Computed values

Si(111), with one H on each top Si atom, etch step (*Si)3Si• + HF(g) → (*Si)3SiF + H(g) (the dangling bond taking F from HF), 1.15 nm² cell by HSE06-D3(BJ)//r2SCAN+rVV10 (remark: not checked against measurements) -> adsorption energy before reaction (negative if bound) -0.17 eV, reaction energy (from the separated reactants to the separated products) 0.26 eV
OH-terminated SiO2(101) (α-cristobalite, single silanols, 4.9 OH nm⁻²), etch step (*O)Si(CH3)3 + H2O(g) → *OH + Si(CH3)3(OH)(g) (H2O breaking the last Si-O back bond), 1.63 nm² supercell by HSE06-D3(BJ)//r2SCAN+rVV10 with a ωB97M-V cluster correction (remark: not checked against measurements) -> adsorption energy before reaction (negative if bound) -0.62 eV, reaction energy (from the separated reactants to the separated products) 0.52 eV, reaction energy (from the separated reactants to the adsorbed products, before desorption) -0.42 eV, desorption energy of the gaseous product 0.93 eV